Simulation summary

Si(100)-(2×1):H with one H per dimer atom versus amorphous SiO2 with 4.1 OH nm⁻², initial uptake of SiH4 with no inhibitor, p_precursor = 10 Pa / transition-state theory on optB88-vdW//r²SCAN+rVV10 (no better than guessing on published processes) (remark: r2SCAN+rVV10 missed its lab check on sticking probabilities; first steps on ideal surfaces, not a film's selectivity; one patch of a glass that a learned potential made; the slab has a lower form; this approach missed its lab check on selectivity) / log10 uptake selectivity (rate on H-terminated Si over rate on SiO2) at 400 °C: -6.0 / log10 uptake selectivity (rate on H-terminated Si over rate on SiO2) at 500 °C: -5.0 / log10 uptake selectivity (rate on H-terminated Si over rate on SiO2) at 600 °C: -4.4